Computed values

* free-standing pristine monolayer 1H-MoTe2, 63-atom sheet supercell: HSE06-D3(BJ) on r2SCAN+rVV10 geometries theoretical gap between the filled and empty levels at Γ 1.52 eV
* single C atom on a freestanding 1H-MoS2 monolayer with one S vacancy in the top surface, landed via the lower side: HSE06-D3(BJ) on r2SCAN+rVV10 geometries (remark: bonds of the sheet break open) theoretical HOMO–LUMO gap at the Γ point in a periodic sheet of 80 atoms 1.82 eV
* free-standing monolayer 1H-MoSe2 with one Se vacancy in the upper face, 80-atom sheet supercell: HSE06-D3(BJ) on r2SCAN+rVV10 geometries theoretical gap between the filled and empty levels at Γ 1.60 eV